According to r2SCAN-D4//ωB97X-D3(BJ), the vapor-phase elimination of atomic H from SnH$_{2}$Br$_{2}$ to give SnHBr$_{2}$ (remark: not checked against measurements) has a BDE(0 K) of 2.82 eV. At the optB88-vdW//rev-vdW-DF2 level, SiBr$_{3}$ adsorbed on the silicon-terminated (021) face of the C49 polymorph of TiSi$_{2}$ (a axis shortest, b axis longest) (remark: the same calculation in rev-vdW-DF2 missed its lab check; some starts fell apart, so it may be short-lived) shows a reaction energy to form it from the gases HBr, SiH$_{4}$ and H$_{2}$ of -3.37 eV. At the r2SCAN on r2SCAN+rVV10 geometries level, a free-standing (111) film of 8 cation layers cut from cubic (Fm-3m) HfO2 (bare, held to its symmetry) (remark: not checked against measurements) shows an energy of the parent bulk crystal relative to the bulk monoclinic (P21/c) phase of 233.2 meV per cation. At the rev-vdW-DF2 level, the dissociation of adsorbed Ti(NH)Cl into adsorbed Ti(NH) and Cl on the N/Ti-terminated TiN(100) surface (remark: this method missed its lab check) shows an E$_{TS}$ − E$_{IS}$, with the adsorbed reactant as initial state of 1.47 eV. According to r2SCAN+rVV10, the reaction InMe3 → InMe2* + Me* (dissociative adsorption) on bare α-Al2O3(0001) (A$_{cell}$ = 1.37 nm²) has a slab HOMO energy vs. vacuum before reaction of -6.70 eV and a slab ε$_{LUMO}$ referenced to the vacuum level (before reaction) of -1.34 eV. According to optB86b-vdW on r2SCAN geometries, Co diffusing by the vacancy mechanism in Al$_{3}$Sc [Pm-3m, #221] (substitutional on the Al site, paired with V_Al) has a local magnetic moment on Co in the most stable configuration of 0.0 Bohr magnetons. At the RPBE//r2SCAN+rVV10 level, the reaction O-H* + InMe3 → O-InMe2* + CH4 (first ligand exchange) on hydroxylated anatase TiO2(001), with 4.7 terminal OH per nm² (1.28 nm² cell) (remark: r2SCAN+rVV10 missed its lab check on barriers; other bonds change too) shows a reverse activation energy from the adsorbed products of 1.52 eV. According to DFT (r2SCAN), a Zn atom (neighbours O at 1.93, 1.98 and 2.02 Å; nearest metal Zn at 2.93 Å; 1.89 Å from the defect) with the most spin in its sphere at an O vacancy (charge +1; the missing O was bonded to 4 Zn; nearest metals Zn at 1.9 Å, Zn at 1.9 Å, Zn at 2.7 Å, Zn at 2.7 Å and Zn at 3.4 Å) in amorphous In-Ga-Zn oxide (In:Ga:Zn = 1:1:4) (remark: a learned potential made the glass; it may ionize in a larger cell; this form is never the stable one in HSE06) has a s-projected atomic spin population (PAW sphere) of 0.084 electrons, a p-orbital spin population in the atom's PAW sphere of 0.065 electrons and a local d spin magnetization in the PAW sphere of -0.006 electrons. At the RPBE-D3//r2SCAN+rVV10 level, PH$_{3}$ adsorbed on the β-Si$_{3}$N$_{4}$(0001) surface bearing 6.0 F and 6.0 NH groups per nm² (non-dissociative adsorption, θ = 0.67 nm⁻²) (remark: not checked against measurements) shows an E$_{ad}$ (negative values indicate attraction to the surface) of -0.27 eV. According to transition-state theory on optB88-vdW//r2SCAN+rVV10, the reaction Cl* + MoO2Cl2 → MoO2Cl3* (bound by one of its O in the place of that Cl) on Si(100) (2×1) reconstructed surface with every dimer atom capped by one Cl (1.18 nm² supercell, gas pressure 10 Pa) (remark: r2SCAN+rVV10 missed its lab check on sticking probabilities; the product can fall back, so it assumes a further step that takes 1 s; with estimated vibrations) has a log10(net TOF / s⁻¹) at 150 °C, without competing reactions of -9.7, a log10(net TOF / s⁻¹) at 250 °C, without competing reactions of -10.6, a log10(net TOF / s⁻¹) at 350 °C, without competing reactions of -11.1 and a log10(net TOF / s⁻¹) at 450 °C, without competing reactions of -11.5. According to RPBE//rev-vdW-DF2, Hf(CH$_{3}$NCH$_{2}$)/HfN(100) with mixed Hf/N termination (remark: the same calculation in rev-vdW-DF2 missed its lab check; the program warned about an electronic state) has an E$_{form}$ using solid Hf and CH$_{4}$, NH$_{3}$ and H$_{2}$ gases as references of 3.48 eV. According to rev-vdW-DF2//r2SCAN+rVV10, the etch step (*Ge)2GeF2 → the surface without it + GeF2(g) (GeF2 leaving; once the site has reacted with 1 F2) on Si$_{0.5}$Ge$_{0.5}$(100)-(2×1) with one F per dimer atom (1.22 nm² slab cell) (remark: not checked against measurements; one random arrangement of the alloy) has a reaction energy with the adsorbed products as the final state of 0.71 eV.